Calculated properties

r2SCAN run on Na₂LiSi₃ (C2/c) finished: volume = 21.9 Å³/atom
PBEsol run on VWFeCoSi2 (Pmc21) finished: volume = 12.0 Å³/atom
r²SCAN+rVV10 run on AgNbS₂ (P6₃/mmc) finished: volume = 18.9 Å³/atom
r2SCAN run on Ga₄B₃₉N₃₂ (P3̄m1) finished: volume = 10.3 Å³/atom